DFT results

formula; space group; case; functional; result
orthorhombic ordered Mg0.5Cd0.5Zr3; Cmmm; -; SevenNet-0 (machine-learned potential); bulk modulus B0 93 GPa
TaRuGe; P-6m2; (11-20) surface, 8.5 Å film; DFT (PBEsol); calculated energy gap 0.0 eV